Computed values

optB86b-vdW run on VFeIrNi (Pmmm), +0.5% biaxial strain in the (001) plane (remark: doubtful) finished: magnetic moment per atom = 0.39 μB/atom
DFT-PBEsol run on silver bismuth selenide Ag₃BiSe₄ (Pmn2₁) finished: ΔEf = -0.02 eV per atom
rVV10 run on C₈H₇BrO₂ (P1̄), at 8 GPa (remark: without LO-TO splitting) finished: highest Γ-point phonon frequency = 3198 cm-1
DFT-PBEsol run on Nb₄Pt₃Rh intermetallic (Pmmm) finished: DOS within ~0.2 eV of EF = 0.625 states/eV per atom, VRH shear modulus G = 126.2 GPa, Young's modulus E in the Hill approximation = 324.9 GPa, Poisson's ratio from the Hill-averaged bulk and shear moduli = 0.287, polycrystalline longitudinal elastic wave velocity vl = 5.492 km s⁻¹, transverse sound velocity vt of the polycrystalline aggregate = 3.001 km s⁻¹
SevenNet-l3i5 (machine-learned potential) run on ordered Sn₀.₂₅Ge₀.₇₅Se₀.₇₅Te₀.₂₅ (Amm2), (100)-plane biaxial strain: -1% finished: E_strained − E_unstrained = 1.004 meV atom⁻¹, average in-plane stress (σxx + σyy)/2 (tensile > 0) = -0.628 GPa
PBEsol+D3(BJ) run on Mg₂Sn₂SiO₈ (C2/m) finished: conduction-band effective mass = 0.31 m₀
DFT (r2SCAN) run on CaLaZn intermetallic (I4mm), uniaxial strain ∥ [100]: -1.6% finished: DOS within ~0.2 eV of EF = 0.831 states/eV per atom, average Fermi velocity = 2.923 10⁵ m/s, E_strained − E_unstrained = 1.231 meV atom⁻¹, uniaxial stress (tension positive) = -0.782 GPa
SevenNet-0 (machine-learned potential) run on MnFe3Te4 (P-42m) finished: cell volume per atom = 27.0 Å³/atom
hybrid DFT (HSE06) run on CaGaAsO (P6₃mc) finished: lattice parameter a = 3.901 Å, lattice constant c = 11.55 Å, density = 4.381 g/cm3, avg. NN distance rNN = 2.128 Å, distance from gallium to the closest atom in its first coordination shell = 1.868 Å, maximum distance from Ga to its first-shell neighbors = 1.868 Å
HISS run on Ti2Nb2CrN5 (R3m) finished: calculated energy band gap = 0.00 eV
DFT (r2SCAN) run on niobium molybdenum manganese silicide NbMo₂Mn₆Si₃ (C2/m) finished: density = 8.030 g/cm3, avg. NN distance rNN = 2.486 Å, lattice parameter a = 8.232 Å, lattice parameter b = 5.691 Å, lattice constant c = 6.421 Å, conventional-cell β = 106.1 °
DFT (r2SCAN) run on ordered In₀.₇₅Al₀.₂₅P₀.₅Sb₀.₅ (Cm) finished: density = 4.911 g/cm3, avg. NN distance rNN = 2.564 Å, lattice parameter a = 14.39 Å, lattice parameter b = 4.304 Å, lattice constant c = 7.509 Å, conventional-cell β = 100.2 °
r2SCAN+D3(BJ) run on VSCl (C2/m), -1.6% uniaxial strain along [010] (remark: doubtful: the average over energy may be far from the value at the Fermi level itself, and can even change the other way) finished: DOS within ~0.2 eV of EF = 0.609 states/eV per atom
DFT-PBEsol run on Cr₂Ru₃Al intermetallic (P4/mmm) finished: magnetic moment per atom = 0.48 μB/atom
v2-sregTM run on CrCo3S4 (P-43m) finished: calculated energy band gap = 0.00 eV
hybrid DFT (HSE06) run on Ca₅MgTe₅S (Cm), (100)-plane biaxial strain: -0.75% finished: calculated energy band gap = 2.35 eV
DFT-PBEsol run on YTa₄Mn₅ intermetallic (P4/mmm), at the lattice parameters of YHf₄Mn₅ finished: avg. NN distance rNN = 2.693 Å, average first-shell bond length around the Ta site = 2.814 Å
OFR2 run on barium ruthenium oxide BaRuO₄ (I4₁/amd) finished: cell volume per atom = 18.4 Å³/atom
DFT-PBEsol run on platinum aluminum germanide Pt₅AlGe (P4/mmm), at the lattice parameters of Pt₅InGe finished: DOS within ~0.2 eV of EF = 0.490 states/eV per atom, VRH shear modulus G = 69.38 GPa, Young's modulus E in the Hill approximation = 183.8 GPa, c11 = 245.1 GPa, c12 = 156.7 GPa, c13 = 132.1 GPa
RPA@r2SCAN run on AlIn (Amm2) (remark: doubtful: it includes the strain energy of another functional's geometry) finished: relative energy vs. Pmma ordering = 10.78 meV atom⁻¹
MACE-MPA-0 (machine-learned potential) run on Sn₅Ge₁₀Pb (P3m1) finished: cell volume per atom = 28.0 Å³/atom
PBEsol+SOC run on LuFeNSe (P4/mmm) (remark: not the ground state) finished: DOS within ~0.2 eV of EF = 1.025 states/eV per atom, highest spin moment of any atom = 2.905 μB, highest atom-resolved orbital moment mL in absolute value = 0.081 μB
optB88-vdW run on Ca₂Rh₃Pt intermetallic (R3̄m), at 7.5 GPa finished: calculated energy band gap = 0.00 eV
GW (G0W0@HSE06) run on LaSH (P6̄m2) finished: calculated minimum direct energy gap = 3.868 eV